Task: estimate the transition-state theory on HSE06-D3(BJ)//r2SCAN+rVV10 result for H2 adsorbed on a full inhibitor layer of (dimethylamino)trimethylsilane (bound by SiMe3(NMe2) + H* → SiC3H9* + C2H7N; 0.7 per nm²) on methylated a-SiO₂ slab modeling SiOCH, bearing 2.8 Si-CH₃ groups and 1.4 OH groups per nm² (in-plane cell area 1.45 nm², pressure of the gas 10 Pa) (remark: r2SCAN+rVV10 missed its lab check on layers' densities and losses; one patch of a glass that a learned potential made; the slab may have a lower form).
Answer: log10 of the equilibrium fractional coverage by the intact molecule, ignoring reactions (250 °C) -6.5

Task: estimate the transition-state theory on r2SCAN+rVV10 result for bis(ethylcyclopentadienyl)ruthenium adsorbed on a full inhibitor layer of aniline (bound by aniline → C6H6N* + ½ H2; 2.0 per nm²), less one molecule per cell, on clean W(110) (in-plane cell area 1.48 nm², pressure of the gas 10 Pa) (remark: not checked against measurements; with estimated vibrations).
Answer: log10 of the equilibrium fractional coverage by the intact molecule, ignoring reactions (250 °C) 0.0